Computed values

At the the RPA on two polymorphs level, Ge2 N2 O1 in Cmc21, #36 shows a RPA correction to the energy relative to the starting structure of 0.0 meV atom⁻¹, a RPA energy relative to the starting structure of 0.0 meV atom⁻¹ and a reduction in the energy above the starting structure due to the RPA correction of 0.0 meV atom⁻¹.